Within r2SCAN, an O atom (bonded to 1 In and 2 Ga; 2.61 Å from the defect) at an O vacancy holding one H (charge -1; as H on metal; the missing O was bonded to 1 In, 2 Ga and 1 Zn; nearest metals Zn at 1.6 Å, In at 2.0 Å, Ga at 2.3 Å, In at 3.2 Å and Ga at 3.4 Å) in underdense amorphous InGaZnO4 of density 5.24 g/cm³ (remark: such values missed their lab check; a learned potential made the glass; it may ionize in a larger cell; metals trap two of the electrons, and in HSE06 such forms are almost never as stable as charge +1; the sign means little, as η is near 1) is found to have a ¹⁷O NMR quadrupolar coupling parameter C_Q of 4.75 MHz and an electric field gradient asymmetry parameter of 0.95.